1. In2GaP3 (I-4m2): LDA calculated density 4.720 g/cm³, mean nearest-neighbour distance 2.441 angstrom, lattice constant a 4.013 angstrom, lattice parameter c 17.14 angstrom, avg. NN distance at the P site (4 neighbors) 2.465 angstrom
2. Ti3Nb (Imm2): PBE volume per atom 17.5 Å³ per atom
3. AuCu2 (P-3m1), [0001] axis strained uniaxially by -2%: PET-OMAD-S (machine-learned potential) volume per atom 13.5 Å³ per atom
4. Au2S3 (gold(III) sulfide) (Fdd2): HSE06@PBE (remark: doubtful: the step to a band edge, which was taken from another method's bands, may not hold here) computed lowest direct bandgap 0.851 eV